Computed values

InGaZnO₄ (amorphous), Ga atom (bonded to 5 O; 3.74 Å from the defect) at interstitial H (charge -1; as a hydroxyl; nearest metals Zn at 2.4 Å, Ga at 2.5 Å, Ga at 2.5 Å, In at 2.7 Å and Zn at 3.2 Å)
functional: DFT (r2SCAN)
remark: such values missed their lab check; a learned potential made the glass; metals trap two of the electrons, and in HSE06 such forms are almost never as stable as charge +1; includes a lasting rearrangement of the glass; the sign means little, as η is near 1
quadrupole coupling C_Q of ⁷¹Ga: -12.2 MHz
field-gradient asymmetry η: 0.90